Calculations on a NiAs-type CrSb(11-20) slab (6.0 Å film) with PET-OMat-S (machine-learned potential) yield a surface energy γ of 1.1 J/m^2.
Calculations on a free-standing 2D crystal of ScSbSTe<sub>2</sub> [Cm, No. 8] (1 layer) with LDA (remark: doubtful) yield a conduction band minimum below the vacuum level of 5.0 eV.
With PBE, we obtain for a slab model of the (100) surface of Ga<sub>2</sub>PAs (about 8 Å thick ({11-20} on the underlying hexagonal axes)) an ionisation energy of 5.3 eV.
With PBEsol, we obtain for AgAs<sub>2</sub> [Pnnm, No. 58] a theoretical E<sub>g</sub> of 0.0 eV.
Calculations on P substituting for N (next to 2 Hf and 4 Ti) in HfTiN2 [P4/mmm] (25% P) with WC yield an electronic DOS in a window of about ±0.4 eV centered on the Fermi energy of 0.489 states/eV per atom.
Calculations on a Nb<sub>Mo</sub> center (site 1 of 2) in WMo<sub>3</sub>Se<sub>8</sub> [P-6m2, No. 187] (1 in 9) with r2SCAN+D3(BJ) (remark: doubtful: the moment doesn't fit the electron count, so bands are partly filled on this k-mesh) yield a theoretical largest energy gap near the Fermi level of 0.654 eV and a theoretical occupied-unoccupied gap of 0.000 eV.
Calculations on a Rb<sub>2</sub>PdC<sub>2</sub>(11-20) slab [P-3m1, No. 164] (10.7 Å film) with PBEsol yield a surface energy γ of 0.3 J/m^2.
Calculations on a neutral Al monovacancy (site 2 of 2) in ordered In0.5Ga0.5AlO3 [#146] (supercell of 40 atoms) with PBEsol yield a net spin magnetic moment per cell of 3 μ_B and a largest atomic spin magnetic moment of 0.321 μ_B.
Calculations on WC-type VC with r2SCAN yield a magnetic moment of 0.4 μB per atom.
With PBEsol, we obtain for Hg<sub>2</sub>SeS [P-4m2, No. 115] an average volume per atom of 27 Å³/atom.
With PBE, we obtain for the (001) surface of NaHg [Cmcm] (5.4 Å film) a theoretical E<sub>g</sub> of 0.0 eV.
Calculations on a Sn<sub>As</sub> center (next to 1 As, 2 Ni and 1 Pt) in NiPtAs<sub>4</sub> [P2<sub>1</sub>/c, No. 14] (1 in 16) with r2SCAN yield an electronic DOS in a window of about ±0.4 eV centered on the Fermi energy of 0.233 states/eV per atom.